* bare Ru(0001), reaction HfCp(NMe2)3 → C11H22HfN3* + H* (by C-H scission; HfCp(NMe2)3 = (cyclopentadienyl)tris(dimethylamido)hafnium) at a full inhibitor layer of ethanethiol (bound by EtSH → C2H5S* + ½ H2; 6.3 per nm²), 1.57 nm² cell, gas at 10 Pa: transition-state theory on optB88-vdW//r²SCAN+rVV10 (remark: not checked against measurements; a product has no bond to the surface, and might desorb; an unconfirmed saddle; with estimated vibrations) log10 of the reverse rate constant in s⁻¹ at 250 °C -0.9